Relaxed structures from a DFT study of a Si vacancy near the interface of Si3N4 on Si(001)

They can include metastable forms and reference structures, such as a clean host or a free molecule. Learned potentials proposed many of the starting structures, and made any amorphous part.

A periodic cell (H18N72Si162), relaxed in r2SCAN:
252
Lattice="11.5491 0 0 0 11.5491 0 0.5542 0.4135 28.1478" pbc="T T T"
N 6.857 3.547 0.021
Si 6.558 8.966 0.044
N 11.394 5.049 0.087
N 6.555 10.653 0.127
H 0.102 6.012 0.266
N 4.032 3.954 0.456
N 4.154 0.236 0.577
Si 9.712 0.472 0.793
Si 9.917 4.581 0.978
Si 9.714 8.479 0.968
Si 2.477 3.479 1.139
Si 5.635 3.816 1.205
Si 2.546 11.535 1.241
Si 2.814 7.748 1.319
Si 5.644 11.432 1.415
Si 5.207 7.853 1.545
Si 9.967 2.391 2.207
Si 2.125 5.685 2.329
Si 9.768 6.412 2.371
Si 5.88 5.826 2.497
Si 9.63 10.222 2.475
Si 5.991 1.94 2.571
Si 2.165 9.655 2.577
Si 2.27 1.829 2.7
Si 5.717 9.695 2.931
Si 8.037 2.189 3.713
Si 0.189 6.082 3.683
Si 0.204 2.181 3.772
Si 7.868 6.072 3.756
Si 0.098 9.907 3.758
Si 3.964 5.793 3.877
Si 7.828 9.87 3.95
Si 4.147 1.958 4.051
Si 3.841 9.752 4.221
Si 0.188 4.142 5.092
Si 7.931 4.109 5.103
Si 0.173 7.945 5.125
Si 0.172 0.258 5.169
Si 7.9 0.299 5.212
Si 7.855 7.902 5.228
Si 4.048 3.957 5.297
Si 3.95 7.714 5.316
Si 4.011 0.146 5.483
Si 6.026 4.064 6.55
Si 9.835 4.104 6.495
Si 9.817 7.87 6.528
Si 9.825 0.225 6.575
Si 2.06 4.063 6.554
Si 2.018 7.864 6.606
Si 5.937 7.857 6.589
Si 2.014 0.23 6.666
Si 6.02 0.217 6.67
Si 9.822 2.206 7.888
Si 9.827 5.976 7.94
Si 2.069 9.795 7.947
Si 5.986 9.782 7.949
Si 9.832 9.796 7.884
Si 2.041 2.178 7.962
Si 5.985 2.18 7.964
Si 2.046 5.955 7.965
Si 5.983 5.958 7.96
Si 4.008 2.188 9.267
Si 7.926 2.205 9.29
Si 11.691 2.192 9.323
Si 4.013 5.986 9.271
Si 7.905 5.981 9.32
Si 4.024 9.807 9.266
Si 7.932 9.782 9.266
Si 11.711 9.761 9.311
Si 11.713 5.957 9.37
Si 7.933 0.216 10.525
Si 4.012 0.215 10.553
Si 11.662 0.197 10.554
Si 4.002 4.098 10.662
Si 7.89 4.094 10.732
Si 4.03 7.887 10.662
Si 7.943 7.9 10.686
Si 11.744 4.067 10.77
Si 11.749 7.87 10.758
Si 2.039 0.234 11.843
Si 5.998 0.266 11.81
Si 5.895 4.138 12.043
Si 5.98 7.945 11.982
Si 9.785 11.676 11.956
Si 9.815 4.022 12.107
Si 2.161 4.135 12.133
Si 9.823 7.826 12.13
Si 2.161 7.893 12.124
Si 5.891 2.119 13.244
Si 5.947 9.957 13.212
Si 9.765 2.007 13.33
Si 2.11 2.087 13.274
Si 2.089 9.952 13.291
Si 5.974 6.077 13.426
Si 9.771 9.804 13.406
Si 9.896 5.892 13.545
Si 2.215 6.019 13.648
Si 4.042 10.684 14.412
Si 4.01 1.625 14.587
Si 7.774 1.918 14.591
Si 11.739 2.006 14.596
Si 7.773 9.762 14.692
Si 11.735 9.841 14.715
Si 7.893 5.78 14.784
Si 4.21 6.588 14.948
Si 11.815 5.938 15.018
Si 4.002 8.846 15.795
Si 7.753 7.754 15.999
Si 7.835 3.716 16.051
Si 11.724 3.771 16.106
Si 7.584 11.649 16.088
Si 11.829 11.752 16.079
Si 11.784 8.024 16.239
Si 3.965 2.467 16.884
Si 5.572 7.553 16.856
H 9.489 9.771 17.108
Si 9.659 0.651 17.28
Si 9.771 3.141 17.274
Si 9.644 8.289 17.305
Si 2.318 8.723 17.385
N 3.937 0.772 17.505
Si 2.239 0.265 17.647
Si 6.235 3.096 17.692
Si 5.629 11.777 17.706
Si 1.72 3.141 17.793
N 2.143 10.232 18.344
N 2.724 7.401 18.458
H 5.61 10.522 18.499
N 6.435 1.518 18.576
N 1.471 1.552 18.612
N 5.519 7.34 18.576
N 9.778 3.98 18.875
N 6.636 4.295 18.943
N 1.32 4.434 18.944
H 6.386 6.964 18.947
H 11.542 7.122 18.864
N 3.984 5.043 19.408
Si 4.105 6.781 19.358
N 11.093 9.895 19.414
Si 9.875 11.165 19.426
Si 1.321 7.294 19.483
Si 9.774 8.726 19.61
Si 8.211 4.066 19.695
Si 11.301 4.214 19.771
Si 1.196 10.127 19.825
N 8.712 10.074 20.127
Si 0.671 1.316 20.164
Si 5.348 4.274 20.168
Si 2.455 4.836 20.246
Si 6.457 1.686 20.307
N 10.569 0.817 20.375
N 1.573 8.678 20.522
H 9.95 1.589 20.604
N 7.828 2.647 20.687
N 5.1 2.684 20.719
N 0.437 2.901 20.702
N 1.744 6.296 20.756
H 3.987 10.24 20.889
N 1.523 11.487 20.884
N 9.278 7.77 20.986
H 6.112 8.705 21.029
N 8.378 5.077 21.093
N 4.137 7.159 21.128
N 10.941 5.081 21.266
Si 2.549 7.693 21.495
N 5.992 0.557 21.555
N 5.764 5.095 21.636
H 6.5 5.787 21.571
Si 8.33 9.227 21.604
Si 9.59 6.17 21.682
N 3.071 4.361 21.812
N 6.604 9.21 21.763
N 3.978 10.396 21.898
Si 8.282 3.638 22.037
Si 11.23 3.521 22.08
Si 4.862 1.788 22.175
Si 4.271 5.693 22.19
Si 5.69 10.567 22.32
Si 2.636 11.46 22.256
N 3.147 1.566 22.375
N 9.765 2.835 22.434
H 11.583 8.771 22.478
Si 2.487 3.102 22.848
H 11.018 11.577 22.806
N 11.296 7.978 23.039
N 2.403 8.07 23.086
N 0.806 3.05 23.239
N 8.956 9.553 23.234
N 9.284 6.429 23.421
N 7.955 3.833 23.744
N 5.425 2.034 23.828
Si 9.81 8.098 23.83
N 2.097 10.83 23.829
N 10.889 11.534 23.818
N 8.211 0.958 23.865
Si 9.077 2.437 23.937
N 4.215 5.949 23.896
Si 1.094 7.428 23.916
N 6.044 10.822 24.023
N 1.348 5.785 24.076
H 4.443 7.924 24.232
Si 9.224 11.095 24.181
Si 2.664 9.232 24.307
N 3.077 3.533 24.378
Si 6.576 0.884 24.451
H 0.592 5.274 24.526
Si 8.383 5.352 24.493
Si 2.819 5.208 24.735
N 4.297 8.82 24.688
Si 0.797 11.541 24.782
Si 11.962 2.743 24.857
N 7.034 6.326 24.89
Si 5.488 5.655 25.01
N 10.255 2.515 25.104
Si 4.46 2.806 25.077
N 1.398 8.424 25.313
Si 5.545 9.77 25.301
N 1.285 1.489 25.54
N 10.093 8.406 25.553
N 5.232 4.156 25.788
N 11.936 4.093 25.907
N 8.807 10.849 25.858
N 9.116 4.917 26.02
N 6.569 1.016 26.194
N 11.892 10.71 26.151
N 3.919 1.741 26.322
Si 10.296 3.744 26.264
N 6.975 8.854 26.289
Si 11.665 9.033 26.261
Si 6.754 7.092 26.448
Si 8.817 9.237 26.355
N 2.803 5.352 26.476
N 4.734 10.583 26.531
N 5.177 6.538 26.561
Si 2.3 1.727 26.945
Si 7.999 0.402 27.033
Si 5.029 0.64 27.005
H 4.018 10.05 27.006
Si 4.431 5.081 27.063
Si 1.409 4.59 27.157
H 10.248 3.285 27.65
Si 8.577 5.107 27.687
N 7.772 6.599 27.697
Si 11.998 11.079 27.827
N 9.031 1.345 27.899
N 2.051 3.197 27.936
H 2.988 8.352 28.037
N 11.606 9.246 28.03
N 2.034 11.894 28
H 7.753 2.993 28.116
H 8.365 7.331 28.08
N 8.839 9.013 28.064

A periodic cell (H18N72Si162, charge -1, net moment 1 μB), relaxed in r2SCAN:
252
Lattice="11.5491 0 0 0 11.5491 0 0.5542 0.4135 28.1478" pbc="T T T"
N 6.863 3.542 0.029
Si 6.569 8.96 0.048
N 11.405 5.047 0.087
N 6.568 10.647 0.137
H 0.108 6.012 0.264
N 4.036 3.953 0.456
N 4.16 0.233 0.579
Si 9.72 0.473 0.791
Si 9.928 4.577 0.98
Si 9.728 8.477 0.973
Si 2.481 3.478 1.137
Si 5.636 3.813 1.206
Si 2.552 11.534 1.241
Si 2.816 7.747 1.319
Si 5.65 11.427 1.416
Si 5.209 7.853 1.544
Si 9.973 2.388 2.208
Si 2.128 5.684 2.329
Si 9.776 6.409 2.372
Si 5.881 5.825 2.494
Si 9.636 10.223 2.476
Si 5.991 1.936 2.568
Si 2.166 9.654 2.577
Si 2.272 1.828 2.698
Si 5.717 9.692 2.932
Si 8.037 2.188 3.705
Si 0.193 6.079 3.687
Si 7.87 6.071 3.75
Si 0.206 2.176 3.775
Si 0.1 9.904 3.763
Si 3.966 5.793 3.875
Si 7.829 9.868 3.944
Si 4.148 1.955 4.048
Si 3.841 9.755 4.221
Si 0.188 4.138 5.094
Si 7.929 4.106 5.093
Si 0.172 7.941 5.13
Si 0.169 0.255 5.175
Si 7.891 0.3 5.2
Si 7.854 7.9 5.223
Si 4.049 3.953 5.29
Si 3.951 7.717 5.31
Si 4.005 0.149 5.486
Si 2.065 4.06 6.549
Si 6.026 4.061 6.543
Si 9.827 4.097 6.487
Si 9.809 7.863 6.531
Si 9.807 0.222 6.565
Si 2.023 7.866 6.601
Si 5.937 7.859 6.584
Si 2.01 0.233 6.674
Si 6.017 0.217 6.666
Si 9.807 2.199 7.879
Si 5.982 5.956 7.948
Si 9.814 5.962 7.937
Si 2.063 9.793 7.949
Si 5.979 9.783 7.945
Si 9.803 9.798 7.876
Si 2.036 2.186 7.97
Si 5.983 2.18 7.961
Si 2.058 5.955 7.952
Si 4.012 2.187 9.269
Si 7.919 2.201 9.293
Si 11.671 2.199 9.314
Si 11.72 5.949 9.335
Si 4.022 5.984 9.266
Si 7.888 5.968 9.323
Si 4.022 9.806 9.267
Si 7.912 9.774 9.279
Si 11.684 9.774 9.285
Si 7.928 0.215 10.532
Si 11.672 0.205 10.541
Si 4.019 0.214 10.556
Si 4.01 4.098 10.662
Si 7.866 4.085 10.745
Si 4.028 7.883 10.659
Si 7.91 7.881 10.697
Si 11.697 7.87 10.693
Si 11.722 4.077 10.752
Si 2.047 0.231 11.842
Si 5.998 0.243 11.826
Si 9.802 11.701 11.938
Si 2.097 7.905 12.027
Si 5.958 7.907 12.03
Si 2.144 4.09 12.091
Si 5.879 4.087 12.084
Si 9.8 4.101 12.104
Si 9.805 7.814 12.111
Si 2.102 9.922 13.249
Si 6.001 9.936 13.231
Si 2.161 2.062 13.3
Si 5.871 2.06 13.305
Si 9.81 2.078 13.258
Si 9.826 9.801 13.343
Si 2.058 6.022 13.485
Si 5.918 6.018 13.483
Si 9.775 5.942 13.625
Si 4.059 10.49 14.429
Si 7.854 2.018 14.516
Si 11.753 2.071 14.561
Si 4.012 1.44 14.675
Si 3.977 6.519 14.717
Si 7.89 9.779 14.656
Si 11.767 9.841 14.681
Si 7.764 5.878 14.97
Si 11.763 5.992 14.995
Si 4.1 8.625 15.841
Si 7.964 11.741 15.926
Si 11.852 0.239 15.987
Si 7.762 3.7 16.098
Si 11.698 3.836 16.083
Si 7.741 7.939 16.161
Si 11.844 8.065 16.248
Si 3.799 2.15 16.976
H 9.627 9.849 17.134
Si 9.874 0.709 17.25
Si 9.769 3.172 17.265
Si 9.729 8.36 17.32
Si 5.807 8.609 17.436
Si 2.386 8.777 17.374
Si 2.126 0.395 17.558
Si 6.183 2.838 17.729
Si 1.67 3.165 17.791
Si 6.729 11.332 17.878
N 5.607 10.134 18.082
N 2.164 10.334 18.274
H 8.004 10.846 18.425
H 6.271 6.542 18.475
N 2.766 7.458 18.475
N 6.552 1.354 18.648
N 1.323 1.588 18.61
N 5.598 7.295 18.578
N 9.765 3.968 18.889
N 6.606 4.157 18.919
H 11.579 7.209 18.873
N 1.297 4.466 18.951
Si 4.162 6.791 19.328
N 3.985 5.05 19.396
N 11.162 9.92 19.422
Si 9.924 11.178 19.445
Si 1.364 7.361 19.486
Si 8.189 4.018 19.703
Si 9.854 8.735 19.656
Si 11.29 4.223 19.782
Si 1.267 10.183 19.788
Si 5.325 4.22 20.144
Si 0.633 1.337 20.19
Si 2.447 4.879 20.235
N 8.842 10.072 20.247
Si 6.487 1.631 20.347
N 10.555 0.813 20.461
N 1.66 8.746 20.515
H 9.921 1.568 20.704
N 5.096 2.624 20.699
N 7.829 2.628 20.742
N 0.432 2.922 20.723
N 1.745 6.343 20.759
H 4.033 10.267 20.88
N 1.556 11.533 20.872
N 9.319 7.756 21.016
H 6.198 8.769 20.95
N 8.367 5.066 21.09
N 4.162 7.145 21.13
N 10.94 5.093 21.279
H 6.49 5.742 21.511
Si 2.593 7.722 21.49
N 6.024 0.544 21.616
N 5.761 5.045 21.614
Si 8.37 9.209 21.643
Si 9.583 6.157 21.682
N 3.063 4.367 21.797
N 6.638 9.204 21.762
N 3.997 10.398 21.895
Si 11.234 3.543 22.096
Si 8.274 3.645 22.059
Si 4.872 1.769 22.187
Si 4.286 5.687 22.168
Si 2.652 11.464 22.248
Si 5.711 10.544 22.332
N 3.161 1.566 22.401
N 9.771 2.864 22.463
H 11.588 8.772 22.484
Si 2.495 3.106 22.839
H 11.015 11.589 22.809
N 11.315 7.987 23.064
N 2.425 8.076 23.088
N 0.815 3.055 23.247
N 8.961 9.528 23.287
N 9.3 6.413 23.434
N 5.439 2.028 23.84
N 7.95 3.829 23.772
N 2.113 10.83 23.828
N 10.9 11.531 23.823
N 8.228 0.949 23.884
N 4.237 5.941 23.886
Si 1.119 7.43 23.915
Si 9.828 8.079 23.85
Si 9.083 2.436 23.953
N 6.064 10.803 24.039
N 1.367 5.787 24.075
H 4.459 7.924 24.227
Si 9.239 11.084 24.197
Si 2.682 9.234 24.308
N 3.092 3.534 24.372
Si 6.588 0.872 24.452
H 0.609 5.276 24.519
Si 8.396 5.346 24.506
Si 2.839 5.208 24.726
N 4.312 8.812 24.698
Si 0.811 11.535 24.778
Si 11.97 2.74 24.859
N 7.049 6.322 24.904
Si 5.501 5.652 25.007
N 10.263 2.508 25.121
Si 4.471 2.804 25.075
N 1.424 8.419 25.323
Si 5.558 9.76 25.314
N 1.293 1.487 25.544
N 10.114 8.386 25.578
N 5.242 4.154 25.791
N 11.945 4.094 25.906
N 8.828 10.841 25.879
N 9.128 4.913 26.037
N 6.579 1.004 26.2
N 11.908 10.704 26.15
N 3.928 1.74 26.324
Si 10.31 3.741 26.274
N 6.989 8.848 26.305
Si 11.685 9.025 26.265
Si 8.836 9.226 26.366
N 2.814 5.35 26.472
Si 6.764 7.085 26.458
N 4.744 10.575 26.543
N 5.185 6.536 26.564
Si 2.308 1.726 26.943
Si 5.037 0.636 27.005
H 4.019 10.046 27.009
Si 8.008 11.945 27.04
Si 4.44 5.079 27.061
Si 1.42 4.592 27.151
H 10.277 3.289 27.663
Si 8.584 5.102 27.697
N 7.777 6.593 27.712
Si 12.006 11.078 27.824
N 9.033 1.349 27.907
N 2.057 3.197 27.935
H 2.99 8.35 28.037
N 11.62 9.248 28.036
N 2.041 11.895 28.001
H 7.758 2.988 28.122
H 8.372 7.325 28.091
N 8.85 9.003 28.077

A periodic cell (H18N72Si162, charge -2), relaxed in r2SCAN:
252
Lattice="11.5491 0 0 0 11.5491 0 0.5542 0.4135 28.1478" pbc="T T T"
N 6.864 3.54 0.026
Si 6.571 8.957 0.044
N 11.406 5.043 0.083
N 6.569 10.643 0.132
H 0.116 6.004 0.27
N 4.038 3.949 0.453
N 4.162 0.229 0.574
Si 9.72 0.47 0.789
Si 9.93 4.574 0.978
Si 9.729 8.475 0.971
Si 2.482 3.476 1.135
Si 5.638 3.811 1.205
Si 2.553 11.532 1.239
Si 2.82 7.745 1.321
Si 5.652 11.424 1.413
Si 5.213 7.851 1.543
Si 9.975 2.385 2.208
Si 2.131 5.682 2.331
Si 9.779 6.406 2.371
Si 5.885 5.822 2.495
Si 9.639 10.219 2.475
Si 5.993 1.934 2.567
Si 2.169 9.653 2.578
Si 2.274 1.826 2.696
Si 5.721 9.691 2.93
Si 8.038 2.187 3.706
Si 0.196 6.077 3.689
Si 0.209 2.174 3.775
Si 7.873 6.069 3.752
Si 0.104 9.903 3.765
Si 3.97 5.792 3.878
Si 7.833 9.867 3.945
Si 4.151 1.953 4.048
Si 3.846 9.754 4.221
Si 0.192 4.135 5.097
Si 7.932 4.104 5.097
Si 0.175 7.939 5.134
Si 0.172 0.255 5.178
Si 7.894 0.299 5.203
Si 7.858 7.899 5.225
Si 4.053 3.951 5.294
Si 3.955 7.717 5.314
Si 4.009 0.148 5.487
Si 6.03 4.059 6.548
Si 9.831 4.095 6.492
Si 9.812 7.863 6.535
Si 9.81 0.223 6.569
Si 2.069 4.058 6.554
Si 2.027 7.864 6.606
Si 5.941 7.857 6.588
Si 2.014 0.232 6.677
Si 6.021 0.217 6.67
Si 9.811 2.197 7.889
Si 9.818 5.96 7.943
Si 5.983 9.783 7.95
Si 9.807 9.8 7.88
Si 2.041 2.184 7.976
Si 5.987 2.178 7.968
Si 2.064 5.953 7.959
Si 5.985 5.955 7.955
Si 2.067 9.793 7.953
Si 4.016 2.188 9.279
Si 7.921 2.201 9.304
Si 11.677 2.2 9.324
Si 11.723 5.949 9.341
Si 4.027 5.983 9.277
Si 7.893 5.968 9.33
Si 4.026 9.804 9.272
Si 7.917 9.77 9.285
Si 11.687 9.771 9.29
Si 7.928 0.211 10.541
Si 11.68 0.203 10.548
Si 4.023 0.211 10.562
Si 4.016 4.096 10.676
Si 4.034 7.886 10.669
Si 7.905 7.88 10.705
Si 11.713 7.869 10.7
Si 7.864 4.086 10.757
Si 11.737 4.08 10.763
Si 5.999 0.235 11.841
Si 2.054 0.224 11.855
Si 9.807 11.7 11.944
Si 2.106 7.883 12.043
Si 5.959 7.883 12.048
Si 2.153 4.116 12.113
Si 5.884 4.109 12.106
Si 9.807 4.106 12.106
Si 9.811 7.811 12.105
Si 5.99 9.921 13.24
Si 2.174 2.07 13.296
Si 5.871 2.064 13.306
Si 9.815 2.081 13.262
Si 9.831 9.795 13.346
Si 2.119 9.907 13.254
Si 2.162 6.038 13.534
Si 5.835 6.028 13.526
Si 9.784 5.947 13.626
Si 7.855 2.018 14.519
Si 4.06 10.446 14.476
Si 11.765 2.074 14.559
Si 4.017 1.425 14.672
Si 7.89 9.768 14.653
Si 11.778 9.833 14.679
Si 7.747 5.881 14.933
Si 11.796 5.996 14.964
Si 3.99 6.202 15.02
Si 4.091 8.501 15.803
Si 7.98 11.733 15.92
Si 0.323 0.237 15.978
Si 7.76 3.716 16.087
Si 11.707 3.85 16.072
Si 7.73 7.924 16.156
Si 11.853 8.055 16.247
Si 3.798 2.178 16.956
H 9.616 9.839 17.145
Si 9.893 0.711 17.231
Si 9.772 3.178 17.247
Si 9.726 8.346 17.306
Si 5.783 8.614 17.418
Si 2.411 8.769 17.36
Si 2.148 0.395 17.549
Si 6.172 2.86 17.709
Si 1.675 3.167 17.779
Si 6.739 11.348 17.873
N 5.634 10.14 18.077
N 2.182 10.33 18.27
H 6.268 6.556 18.465
N 2.771 7.464 18.49
H 8.016 10.921 18.47
N 6.533 1.373 18.633
N 1.332 1.587 18.602
N 5.608 7.316 18.599
N 9.768 3.968 18.883
N 6.607 4.167 18.918
H 11.577 7.211 18.878
N 1.3 4.465 18.951
Si 4.168 6.797 19.324
N 3.989 5.056 19.403
N 11.168 9.916 19.407
Si 9.926 11.172 19.419
Si 1.365 7.366 19.484
Si 9.864 8.726 19.642
Si 8.191 4.019 19.691
Si 11.293 4.219 19.774
Si 1.273 10.18 19.772
Si 5.33 4.228 20.141
Si 0.633 1.332 20.173
Si 2.448 4.885 20.23
N 8.856 10.062 20.24
Si 6.483 1.638 20.33
N 10.555 0.805 20.445
N 1.654 8.749 20.522
H 9.919 1.563 20.671
N 5.098 2.633 20.7
N 7.83 2.626 20.733
N 0.43 2.914 20.716
N 1.741 6.344 20.76
H 6.212 8.787 20.923
H 4.028 10.251 20.877
N 1.557 11.532 20.865
N 9.329 7.751 21.015
N 8.369 5.062 21.085
N 4.161 7.146 21.135
N 10.941 5.087 21.277
H 6.486 5.751 21.512
Si 2.592 7.72 21.486
N 6.025 0.547 21.606
N 5.764 5.046 21.618
Si 8.378 9.205 21.63
Si 9.585 6.151 21.675
N 6.644 9.207 21.748
N 3.059 4.369 21.797
N 3.999 10.397 21.891
Si 8.275 3.64 22.049
Si 11.234 3.536 22.087
Si 4.874 1.77 22.179
Si 4.285 5.688 22.163
Si 2.651 11.463 22.236
Si 5.715 10.546 22.317
N 3.163 1.564 22.398
N 9.77 2.858 22.459
H 11.589 8.744 22.45
Si 2.495 3.105 22.832
H 11.017 11.585 22.803
N 11.319 7.987 23.067
N 2.427 8.073 23.088
N 0.815 3.053 23.243
N 8.96 9.524 23.282
N 9.3 6.409 23.431
N 5.439 2.025 23.836
N 7.95 3.825 23.766
Si 9.828 8.076 23.842
N 2.114 10.829 23.823
N 10.9 11.528 23.817
N 8.229 0.946 23.881
Si 9.083 2.434 23.947
N 4.236 5.938 23.885
Si 1.122 7.429 23.913
N 6.065 10.8 24.03
N 1.367 5.786 24.078
H 4.46 7.923 24.22
Si 9.239 11.079 24.189
Si 2.683 9.234 24.302
Si 6.588 0.869 24.445
N 3.091 3.53 24.369
H 0.606 5.274 24.514
Si 8.396 5.341 24.499
Si 2.839 5.204 24.722
N 4.313 8.809 24.696
Si 0.812 11.532 24.771
Si 11.97 2.737 24.853
N 7.049 6.317 24.901
Si 5.5 5.647 25.002
N 10.263 2.505 25.116
Si 4.47 2.8 25.069
N 1.427 8.418 25.322
Si 5.56 9.759 25.304
N 1.292 1.484 25.54
N 10.116 8.383 25.574
N 5.242 4.149 25.788
N 11.945 4.088 25.905
N 8.83 10.837 25.874
N 9.128 4.909 26.032
N 11.908 10.703 26.145
N 6.58 1 26.195
N 3.929 1.736 26.32
Si 10.309 3.736 26.269
N 6.991 8.844 26.3
Si 11.686 9.023 26.26
Si 8.838 9.222 26.361
N 2.816 5.345 26.47
Si 6.765 7.081 26.453
N 4.747 10.572 26.536
N 5.187 6.532 26.562
Si 2.309 1.723 26.939
Si 5.039 0.632 27
H 4.023 10.041 27.002
Si 8.01 11.94 27.034
Si 1.421 4.587 27.148
Si 4.441 5.074 27.058
H 10.274 3.285 27.659
Si 8.587 5.099 27.693
N 7.779 6.59 27.706
Si 12.007 11.076 27.819
N 9.034 1.343 27.902
N 2.059 3.193 27.932
H 2.994 8.348 28.038
N 11.62 9.247 28.032
N 2.043 11.891 27.997
H 7.759 2.986 28.12
H 8.374 7.322 28.086
N 8.852 9.001 28.072
